ordered ZrIn$_{0.5}$Al$_{0.5}$ (P4/mmm, no. 123), (110) surface plane, 4.3 Å film by HISS → work function Φ 3.79 eV
Ir$_8$Ni$_3$ (C2/m, no. 12), (001) surface plane, 9.3 Å film by MS0 → work function Φ 4.68 eV
CaLa$_2$Pd, slab model of the (100) surface, about 11 Å thick (on the ordered crystal's own axes), with Ba for the outermost Ca by HSE12s → work function Φ 2.48 eV
La$_2$PtSe (P6$_3$/mmc, no. 194), (11-20) surface plane, 10.3 Å film by rev-vdW-DF2 → work function Φ 3.13 eV
tin ditelluride (SnTe$_2$) (P-3m1, no. 164), (0001) surface plane, 22.8 Å film by MS-PBEl → work function Φ 4.89 eV
Pd2In (Pnma), (010) surface, 6.3 Å film by r²SCAN+SOC → work function Φ 4.52 eV
VTeSe$_4$ (P-1, no. 2), two-dimensional crystal, 2 layers by r²SCAN+D3(BJ) → work function Φ 5.12 eV
ZrPtGe (Pnma, no. 62), (001) surface plane, 11.5 Å film by DFT-PBEsol → work function Φ 4.06 eV
SrAu$_2$Ga$_2$Sn (P-3m1, no. 164), (11-20) surface plane, 6.8 Å film by DFT-PBEsol → work function Φ 3.89 eV
YHf$_2$N$_3$ (P-3m1, no. 164), (11-20) surface plane, 4.9 Å film by DFT-r2SCAN → work function Φ 3.18 eV
Ba$_3$Pd$_2$Ga$_2$ (Immm, no. 71), (100) surface plane, 10.9 Å film by WC → work function Φ 1.84 eV
CaY$_2$O$_2$ (I4/mmm, no. 139), (100) surface plane, 5.8 Å film by DFT (LDA) → work function Φ 2.55 eV
hexagonal Ni$_3$In, (0001) surface plane, 8.3 Å film by HSE12s (remark: doubtful) → work function Φ 4.52 eV
vanadium (V) (Im-3m, no. 229), (10-11) surface plane, 10.2 Å film by DFT-r2SCAN → work function Φ 4.88 eV; vs experimental value: V (bcc, Im-3m): work function 4.3 eV (photoelectric emission)
Au$_3$In$_3$Sb (R-3, no. 148), (11-20) surface plane, 8.3 Å film by DFT-r2SCAN → work function Φ 4.25 eV
TiV$_5$ (Cmmm, no. 65), (100) surface plane, 4.3 Å film by DFT (LDA) → work function Φ 3.99 eV
V2MoGe6 (C222), (001) surface, 13.2 Å film by DFT-HSE06 (remark: doubtful) → work function Φ 4.74 eV
PtPd2Au (R-3m), (11-20) surface, 11.1 Å film by DFT-r2SCAN → work function Φ 4.94 eV
V$_7$Sn (I4/mmm, no. 139), (100) surface plane, 8.5 Å film by DFT-PBEsol → work function Φ 4.62 eV
TiAgIn (C2/m, no. 12), (100) surface plane, 21.4 Å film by DFT-r2SCAN → work function Φ 4.09 eV
Rh2CoCu2Al5 (Amm2), (010) surface, 4.2 Å film by DFT-HSE06 (remark: doubtful) → work function Φ 4.69 eV
Zr$_5$Zn (P4/mmm, no. 123), (110) surface plane, 4.5 Å film by DFT-r2SCAN → work function Φ 4.01 eV
HfAuAg (P4/mmm, no. 123), (110) surface plane, 9.9 Å film by vdW-DF → work function Φ 4.18 eV
TiCu$_2$ (Cmcm, no. 63), (100) surface plane, 7.9 Å film by r²SCAN+D3(BJ)-ATM → work function Φ 4.83 eV